DFT results

We ran HSE06 on RbTlS (space group P3m1) and found that its theoretical minimum vertical gap between the valence and conduction bands is 2.24 eV, its theoretical E_g^SOC is 2.11 eV and its theoretical lowest direct energy gap with spin–orbit effects is 2.16 eV.
We ran r2SCAN on Li2Cu2O(SO4)2 (space group P4_2) and found that its electron effective mass along the c axis is 3.1 m0.
When La4Ni3Ag (space group Pmm2) is calculated with r2SCAN, the shear modulus G is 13.6 GPa, the modulus of elasticity is 37.7 GPa, the Poisson's coefficient ν is 0.38, the mass density is 7.19 g cm⁻³, the bulk modulus (K) is 54.0 GPa and the elastic anisotropy (universal index) is 0.52.
When CuCoHfS4 (space group Imma) is calculated with r2SCAN, the E_f is -1.0 eV per atom.
We ran r2SCAN on Li2CeSnS4 (space group P2/m) and found that its DOS at the Fermi level is 0.76 per eV per atom.
When CrRuAs2 (space group Pmn21) is calculated with r2SCAN, the volume is 16 Å³ per atom.
We ran r2SCAN on Y6Rh2S (space group P2_1/c) and found that its DOS at the Fermi level is 0.91 per eV per atom.
When Ag6MnBr12 (space group R-3) is calculated with r2SCAN+U+rVV10, the mean atoms-in-molecules (AIM) basin volume for Ag is 19.6 Å3, the mean atoms-in-molecules (AIM) basin volume for Mn is 11.5 Å3 and the mean atoms-in-molecules (AIM) basin volume for Br is 31.5 Å3.
We ran r2SCAN+U on Ba5Cr3O12F (space group P6_3) and found that its theoretical minimum vertical gap between the valence and conduction bands is 0.65 eV.
We ran r2SCAN on LaCe3O4Se3 (space group Amm2) and found that its minimum lanthanum–oxygen bond distance d_min is 2.34 Å, its minimum cerium–oxygen bond distance d_min is 2.35 Å and its minimum Se–Se interatomic distance is 2.51 Å.
We ran r2SCAN+U on BiCrNbO6 (space group Cmm2) and found that its electron effective mass along a is 0.79 m0, its conduction-band effective mass along b is 0.82 m0 and its electron effective mass along the c axis is 1.2 m0.
When TiPtAl (space group P6_3/mmc) is calculated with r2SCAN, the DOS at the Fermi level is 0.48 per eV per atom.
When PtSe (space group P4_2/mmc) is calculated with r2SCAN shifted to the HSE06 gap, the ordinary index n_o at 589 nm (E ⊥ c) is 3.72 and the refractive index n_c at 589 nm is 5.37.
We ran r2SCAN on Sr2RhN2 (space group I4/mmm) and found that its (ρλ)_max (worst transport axis) is 39.5 ×10⁻¹⁶ Ω m² and its spin polarization of the current is 72 %.
We ran r2SCAN+rVV10 on La4Bi2N2Se (space group C2/m) and found that its perceptual lightness L* is 62, its a* is 1, its CIE 1976 b* coordinate is -4 and its CIELAB chroma C* is 4.
We ran r2SCAN on La3Ni2Ga7 (space group R-3m) and found that its mean atoms-in-molecules (AIM) basin volume for La is 22.4 Å3, its mean atoms-in-molecules (AIM) basin volume for Ni is 14.8 Å3 and its mean atoms-in-molecules (AIM) basin volume for Ga is 18.8 Å3.